Computed values

compound & space group & system & functional & result \\
\hline
betaII-Li2MnSiO4 & - & - & r2SCAN+U & magnetic moment 0.00 μB/atom \\
rhombohedral AlTe & R-3m & - & the study of doping limits (r2SCAN+rVV10, against HSE06's band edges) & p-type doping limit above the VBM -0.79 eV \\
rhombohedral RhZr2N2Se2 & R-3m & (10-14) facet & r²SCAN & surface energy σ 0.66 J m⁻² \\
hexagonal Sr2PtZn & P6_3/mmc & - & r2SCAN+rVV10 & bulk modulus B0 28 GPa \\